Calculated properties

Within PBEsol, PdPt$_6$Ti (space group P4/mmm) (+2% biaxial strain parallel to (001), zero out-of-plane strain) is found to have a DOS within ~0.2 eV of E$_F$ of 0.972 states/eV per atom, an energy difference ΔE with respect to the unstrained lattice of 20.01 meV per atom and a ⟨σ$_∥$⟩ (tension positive) of 10.13 GPa. Within r2SCAN, AuBi$_2$Ga (space group R3m) (at a pressure of 6 GPa) is found to have a DOS within ~0.2 eV of E$_F$ of 0.383 states/eV per atom and a ⟨v$_F$⟩ of 7.592 10⁵ m/s. NiRu (space group P4/mmm) was studied in LDA (VWN), where its DOS within ~0.2 eV of E$_F$ equals 1.347 states/eV per atom and its ⟨v$_F$⟩ equals 3.776 10⁵ m/s. AlCTi$_3$ (space group Pm-3m) (+0.75% [110] uniaxial strain) was studied in HSE06, where its DOS within ~0.2 eV of E$_F$ equals 0.429 states/eV per atom, its energy difference ΔE with respect to the unstrained lattice equals 0.662 meV per atom and its uniaxial stress (tension positive) equals 1.954 GPa.